DFT results

Ba2Bi4CaPd3 [P-4m2, no. 115] by r²SCAN+rVV10 => ρ × λ (worst axis) 83.4 ×10⁻¹⁶ Ω m²
F7Ni2Rb2Tl [I4/mmm, no. 139] by r²SCAN+U shifted to the HSE06 gap => direct absorption edge (α = 1 μm⁻¹) 5.04 eV, calculated optical absorption onset relative to Eg 0.00 eV, direct absorption edge (α = 10 μm⁻¹) 6.31 eV, absorption coefficient at 589 nm from direct transitions 0.00 per μm, ideal solar cell efficiency for a 0.5 μm thick absorber with direct absorption only 0.0 %
Sr2CuNpS5 [Cmc21], 237Np Mössbauer spectrum by r2SCAN => Np IS vs. NpAl2 -11 mm/s
AgPt2Sc [P4/mmm, no. 123] by r2SCAN => enthalpy of formation -0.87 eV atom⁻¹
H2ITl [Pmmn, no. 59] by r²SCAN shifted to the HSE06 gap+SOC => refractive index in the long-wavelength limit 2.26, ion-clamped dielectric constant 5.10, n at 589 nm 2.45, static electronic birefringence 0.203, refractive-index anisotropy at 589 nm 0.302, Abbe number Vd 7.6
Mn2Se3 [C2/m, no. 12] by r2SCAN => shear modulus μ 28.1 GPa, modulus of elasticity 69.4 GPa, Poisson's ratio 0.24, volumetric mass density 5.33 g/cc, bulk modulus under hydrostatic loading 43.6 GPa, A^U 0.20
CaO3Zr [Cmcm, no. 63] by r2SCAN => pressure derivative of the band gap -12.2 meV/GPa, calculated band gap volume deformation potential 1.78 eV, calculated volume deformation potential of the minimum direct band gap 1.06 eV, bulk modulus under hydrostatic loading 146 GPa; vs experiment: CaO3Zr (Pnma): bulk modulus = 154 GPa
AmCaFeO4 [Cmc2_1, no. 36] by r²SCAN+U => volume magnetization μ0M 0.78 T
BMg2Pt5 [I4mm, no. 107] by r2SCAN => real permittivity ε′ at 633 nm -2.6, ε2 at 633 nm 25
PtTeY3 [P2_1/m, no. 11] by r²SCAN+rVV10 => tellurium 5p occupation number per atom 4.5, tellurium 5p band centre (filled states only, Fermi level at zero) -4.11 eV
Ac2LaNa3S6 [C2/m, no. 12] by HSE06 => calculated smallest valence-to-conduction band separation at the same k-point 3.64 eV, calculated electronic band gap Eg with SOC included 3.49 eV, calculated Eg^dir (with SOC) 3.62 eV
PuCuAsF [P4/nmm] by r2SCAN => Pu-projected spin moment magnitude from a calculation with spin-orbit coupling 4.47 μB
AlAuCaMg [Amm2, no. 38] by r2SCAN => optical absorption per unit volume of a small spherical particle in water between 400 and 700 nm 17 μm²/μm³, optical absorption per unit volume of a small spherical particle in water between 700 and 1350 nm 6.5 μm²/μm³
SrCaBi [P4/nmm] by r²SCAN+rVV10 => bandwidth of hyperbolic dispersion 0.02 eV, ⟨ε2^inter⟩ (800–2500 nm) 4.9
As4Na8Ti [Fd-3m, no. 227] by HSE06 => calculated smallest valence-to-conduction band separation at the same k-point 1.77 eV, calculated electronic band gap Eg with SOC included 1.73 eV
Cr2NO5Sr2 [P4/mmm, no. 123] by HSE06 => size of the largest magnetic moment inside any chromium atomic sphere 1.69 μB, size of the largest magnetic moment inside any nitrogen atomic sphere 0.75 μB, size of the largest magnetic moment inside any oxygen atomic sphere 0.17 μB